Y4MgAg2Zn (R-3m)
functional: r²SCAN
modulus of the zinc nuclear quadrupole coupling e²Qq/h: 6.05 MHz
highest ν$_{NQR}$(Zn): 1.81 MHz

Mg$_8$Ag$_2$Sn (Imm2)
functional: r²SCAN
remark: metallic, and in good metals electrons carry most of the heat
bulk modulus divided by modulus of rigidity: 2.57
speed of sound (longitudinal): 4.44 km/s
v$_t$: 2.25 km/s
Debye-averaged speed of sound: 2.52 km/s
T$_{Debye}$: 271 K
minimal lattice thermal conductivity (k$_{min}$): 0.65 W/m-K

PuTeO$_5$ (Pbcm)
functional: r2SCAN+rVV10
V$_{zz}$(Te): -46.8 ×10²¹ V/m²
Te-site field-gradient asymmetry parameter: 0.26

Ba$_3$In$_4$Al$_2$ (C2/m)
functional: r²SCAN
interband imaginary permittivity ε″ at 3 eV: 11
interband imaginary permittivity ε″ at 5 eV: 6.0